Calculated properties

thermal ALD cycle [RhCl(CO)2]2/purge/O3/purge for Rh growth on Rh(211), doses: 10 Pa for 2 s then 100 Pa for 10 s, with 5 s purges | a mean-field microkinetic model on r²SCAN+rVV10//rev-vdW-DF2 (worse than guessing on published processes) (remark: this model missed its lab check; every site acts as a step edge in the model; the model has no sink for the precursor's carbon, so any that stays limits growth; crowding rests on a rough rule; saturation is unsure, as dense layers rebuild the surface; the slab's lower magnetic state isn't used; unlimited, CVD-like growth from an endless supply of gas) | net Rh loading per cycle at T = 400 °C 360 atoms/nm²
thermal ALD of RhSi on Si-terminated MnP-type RhSi(011) (axes b < a < c) from RhCl3, then Si2H6, doses: 10 Pa for 2 s then 100 Pa for 10 s, with 5 s purges | a mean-field microkinetic model on r²SCAN+rVV10//rev-vdW-DF2 (worse than guessing on published processes) (remark: this model missed its lab check; growth from the precursor alone may be false; some by-products' volatility is assumed; saturation is unsure, as dense layers rebuild the surface; self-limited growth) | net Rh loading per cycle at T = 100 °C 3.4 atoms/nm² | net Si loading per cycle at T = 100 °C 3.6 atoms/nm²